{"compound": "CsCuCdSe₂", "space_group": "Cmme", "method": "LDA", "remark": "doubtful: it includes the strain energy of another functional's geometry", "formation energy [eV per atom]": -0.63}
{"compound": "AuIn₅", "space_group": "P4/mmm", "method": "PET-OMat-S (machine-learned potential)", "formation energy [eV per atom]": -0.05}